Calculated properties

[hybrid DFT (HSE06)] missing O atom near the interface of a GeO2 film on Ge(001), 4.8 Å deep in the a-GeO2 layer measured from interface 1, bonded to 2 Ge (remark: one site in one model; one charge is only metastable; not converged with the cell's size; this method missed its lab check): defect level (+2/+1) above E_V of germanium = -1.34 eV, depth of the (+2/+1) transition level below the Ge conduction band edge = 2.01 eV, E_t − E_v (+2/+1), a-GeO2 = 2.07 eV, (+2/+1) charge transition level below the CBM of amorphous GeO2 = 3.12 eV
[DFT (r2SCAN)] interstitial H near the interface of HfO2 on Ge(001), 3.8 Å into the amorphous HfO2 from interface 1, the upper (001) face of Ge against HfO2, bonded to 1 O at charge +1, bonded to 3 Hf at charge -1 (remark: one site in one model; one charge is only metastable; includes a wider rearrangement of the stack; its rebonding leaves an atom further out short of a bond; its depth differs with its charge; the same calculation in HSE06 missed its lab check): defect level (+1/0) above E_V of germanium = 1.63 eV, defect level (+1/-1) above E_V of germanium = 0.79 eV